First-principles data

Compound	Space group	Functional	Minimum nearest-neighbour distance [angstrom]
scandium indium nitride (Sc₂InN₃)	C2/c	r2SCAN meta-GGA	2.214
scandium tin telluride (Sc₅SnTe₅)	C2/m	r2SCAN meta-GGA	2.879
copper mercury indium telluride (CuHgInTe₃)	Cm	r2SCAN meta-GGA	2.579
CoTi2S4	C2/m	DFT (PBEsol)	2.265